Calculated properties

AgGaOS [P2_1/c]; DFT (r2SCAN) (remark: doubtful: it includes the strain energy of another functional's geometry); E_form -1.02 eV per atom
Pt8Ag3PdGe4 [Cm]; PET-OMAD-S (machine-learned potential); compression modulus 168 GPa